DFT results

| compound | symmetry | theory | result |
|---|---|---|---|
| monoclinic CrHfN4Ti3 | Cm | SevenNet-l3i5 (machine-learned potential) | Voigt–Reuss–Hill shear modulus 105.7 GPa; VRH-averaged elastic modulus E 272.1 GPa; maximum phonon frequency at Γ (simulation cell) 623.0 cm-1; ΔE_mix vs. I4/m Ti4CrN4 and I4/m Hf4CrN4 18.12 meV per atom; ν_VRH 0.287; longitudinal sound velocity v_l (polycrystalline) 6.947 km s⁻¹ |
| orthorhombic AlAs2In4Sb3 | Imm2 | PBEsol | Voigt–Reuss–Hill shear modulus 23.75 GPa; VRH-averaged elastic modulus E 61.40 GPa; ν_VRH 0.292; empirical Vickers hardness estimate 3.587 GPa; longitudinal sound velocity v_l (polycrystalline) 3.874 km s⁻¹; isotropic aggregate V_S 2.098 km s⁻¹ |
| CaSnTeO6 | P312 | MACE-MPA-0+D3(BJ) (machine-learned potential) | Voigt–Reuss–Hill shear modulus 52.77 GPa; VRH-averaged elastic modulus E 135.5 GPa; elastic modulus C11 235.7 GPa; elastic modulus C12 109.0 GPa; elastic modulus C13 58.64 GPa; elastic modulus C33 109.9 GPa |
| trigonal MoTa3W2 | P3m1 | EAM (force field) | Voigt–Reuss–Hill shear modulus 99.94 GPa; VRH-averaged elastic modulus E 263.0 GPa; elastic modulus C11 380.8 GPa; elastic modulus C12 174.2 GPa; elastic modulus C13 162.4 GPa; elastic modulus C33 382.6 GPa |
| tetragonal NiSi2YZn | I-4m2 | MACE-MPA-0 (machine-learned potential) | Voigt–Reuss–Hill shear modulus 69.55 GPa; VRH-averaged elastic modulus E 174.0 GPa; elastic modulus C11 208.7 GPa; elastic modulus C12 50.58 GPa; elastic modulus C13 78.50 GPa; elastic modulus C33 217.7 GPa |
| monoclinic AlInN4ScY | P2/m | PET-OMat-S+D3(BJ) (machine-learned potential) | Voigt–Reuss–Hill shear modulus 109.0 GPa; VRH-averaged elastic modulus E 273.8 GPa; maximum phonon frequency at Γ (simulation cell) 618.6 cm-1; ΔE_mix vs. P2/m YSc2InN4 and P2/m YAl2InN4 14.02 meV per atom; ν_VRH 0.256; longitudinal sound velocity v_l (polycrystalline) 7.477 km s⁻¹ |
| monoclinic AlAsGa2InP3 | Cm | PBEsol | Voigt–Reuss–Hill shear modulus 42.20 GPa; VRH-averaged elastic modulus E 106.9 GPa; ΔE_mix vs. Cmm2 Ga2Al2P3As and Cmm2 Ga2In2P3As 4.562 meV per atom; ν_VRH 0.267; empirical Vickers hardness estimate 6.372 GPa; longitudinal sound velocity v_l (polycrystalline) 5.600 km s⁻¹ |
| monoclinic La3P2S4Y3 | Cm | PET-MAD-S 1.6 (machine-learned potential) | Voigt–Reuss–Hill shear modulus 45.31 GPa; VRH-averaged elastic modulus E 113.5 GPa; maximum phonon frequency at Γ (simulation cell) 287.9 cm-1; ΔE_mix vs. C2/m Y3PS2 and C2/m La3PS2 26.53 meV per atom; ν_VRH 0.252; longitudinal sound velocity v_l (polycrystalline) 5.213 km s⁻¹ |